Computed values

PBEsol ΔSCF on r2SCAN geometries run on CaF2 (Fm-3m), Na on Ca's site next to O on F's site, charge +2, atom: Na with 5 F at 2.12 to 2.56 Å and 1 O at 2.27 Å, part of the defect (remark: such values missed their lab check, which had only other elements; HSE06 may give another structure) finished: Na 1s BE shift referenced to the sodium-on-calcium defect with charge -1 = 1.49 eV